## rhombohedral Bi15Sc16RuS48 [No. 146]
r2SCAN meta-GGA results
mass per unit volume: 4.80 g/cm3
signed distance to the hull of all other phases (positive above): 82 meV per atom
cohesive energy: 4.32 eV per atom

## chalcopyrite BeGeAs2
HSE06 hybrid DFT results
calculated lowest direct bandgap: 1.69 eV

## LaMg6Sn2 [P4/mmm]
r2SCAN meta-GGA results
atomic volume: 25 Å^3/atom

## rhombohedral Co4GaGe3 [No. 146]
GGA-PBEsol results
mass per unit volume: 9.11 g/cm3
signed distance to the hull of all other phases (positive above): 7 meV per atom
N(E_F): 0.75 per eV per atom

## BiAsS3 [Pna21]
r2SCAN meta-GGA results
mass per unit volume: 4.81 g/cm3
signed distance to the hull of all other phases (positive above): 43 meV per atom
cohesive energy: 3.04 eV per atom

## monoclinic Ni5Ir [No. 12]
GGA-PBEsol results
modulus of rigidity: 108 GPa
Young modulus: 283 GPa

## (001)-oriented orthorhombic Ca2Rh3P3 surface [No. 71]
the study of adsorption in BEEF-vdW (on RPBE's structures) results
BEEF-vdW ensemble standard deviation of the CO adsorption energy: 0.18 eV

## (101)-oriented monoclinic Y2ScN3 surface [No. 15]
r2SCAN meta-GGA results
semilocal IP: 3.41 eV
E_vac − E_CBM (semilocal DFT): 2.94 eV